Simulation summary

(110) orthorhombic Ag2GeS2Se surface (#36), d_slab = 18.0 Å
functional: r²SCAN
specific surface energy: 0.3 J/m²

(100) tetragonal AuPb3 surface (#121), d_slab = 9.0 Å
functional: r²SCAN
vacuum work function: 3.8 eV

LaRhAsO (P4/nmm)
functional: GGA-PBEsol
electronic density of states near the Fermi level (within about 0.4 eV): 0.490 states/eV per atom

tetragonal Mg8La (#139)
functional: r²SCAN+SOC
electronic density of states near the Fermi level (within about 0.2 eV): 0.388 states/eV per atom

MgAgSn (F-43m), neutral Sn-on-Ag antisite, 24-atom cell
functional: r²SCAN
electronic density of states near the Fermi level (within about 0.4 eV): 0.284 states/eV per atom

tetragonal YAu2GaAl (#129), neutral gold monovacancy (V_Au) (4-fold site), 30-atom simulation cell, with respect to the elemental phases
functional: HSE
remark: doubtful: it includes the strain energy of another functional's geometry
formation energy E_f: 1.2 eV

Au3Cu (R-3m), (11-20) surface, 8.5 Å film
functional: HSEsol
calculated bandgap energy: 0.0 eV
experimental value: bulk Au3Cu (ordered L1_2, Pm-3m): band gap = 0 eV (metallic, no gap)

monoclinic Sr2HgO2Br2 (#12), neutral strontium monovacancy (V_Sr), 28-atom supercell
functional: r²SCAN
total spin moment ms of the cell: 2 Bohr magnetons
largest local magnetic moment (spin contribution): 0.618 Bohr magnetons

cubic La4Rh3 (#220), neutral rhodium self-interstitial (Rh_i), 28-atom supercell
functional: vdW-DF3-opt2
remark: doubtful: the average over energy may be far from the value at the Fermi level itself, and can even change the other way
electronic density of states near the Fermi level (within about 0.4 eV): 0.599 states/eV per atom

monoclinic BiSbTe2O7 (#5)
functional: HSE
remark: doubtful: the cell and its end members may not have kept one structure
ΔH_mix relative to Bi2Te2O7 (C2/m) and Sb2Te2O7 (C2/m): -5.387 meV/atom

CsRbCd2P2 (P-3m1), (11-20) surface, 8.8 Å film
functional: HSE
calculated bandgap energy: 1.6 eV

RbZn2BO3Cl2 (R32)
functional: GGA-PBEsol
⟨ε∞⟩: 2.539
isotropically averaged refractive index n(λ → ∞): 1.593